## wurtzite Zn0.67Mg0.33O(0001) film sandwiched between Si-terminated CoSi2(111) electrodes under short-circuit conditions, 8 cation planes thick, ordered alloy with zigzag chains of the rarer cation, fluorite-type CoSi2 strained to fit the film, single domain, at the interface that the polarization points toward
r2SCAN+rVV10 results
remark: not checked against measurements; an electrode reconstructed; an interface reacted
areal density of contacts from the film's Zn to the electrode's Co: 7.3 per nm²
shortest length of contacts from the film's Zn to the electrode's Co: 2.77 Å
mean length of contacts from the film's Zn to the electrode's Co: 2.83 Å
areal density of contacts from the film's Mg to the electrode's Co: 1.2 per nm²
shortest length of contacts from the film's Mg to the electrode's Co: 2.81 Å
mean length of contacts from the film's Mg to the electrode's Co: 2.81 Å